Compound, Space group, System, Method, Remark, Density of states within about 0.2 eV of the Fermi level [states/eV per atom]
La2AgSn2, P4/mbm, "(100) surface, 15.2 Å film", r²SCAN+SOC, -, 0.647
LaSn, -, "(001)-oriented film, thickness of about 13 Å, with substitution of the outermost La by Eu", DFT-PBEsol, doubtful, 1.503